DFT results

anatase TiO2 with 1 In for Ti and 1 Cl for O in 8 formula units, lowest arrangement found, stress-free, space group P1, the ideal anatase cell's axes a ≤ b
functional: DFT-LDA
remark: the same calculation in r2SCAN+rVV10 missed its lab check; functionals give different forms of the anatase cell; functionals disagree on how polar it is; the cell is polar, so this may be a frozen ferroelectric's response; one mode may be slightly unstable
soft-mode frequency (E ∥ c): 279 cm^-1
soft-mode share of the c-axis lattice permittivity: 0.11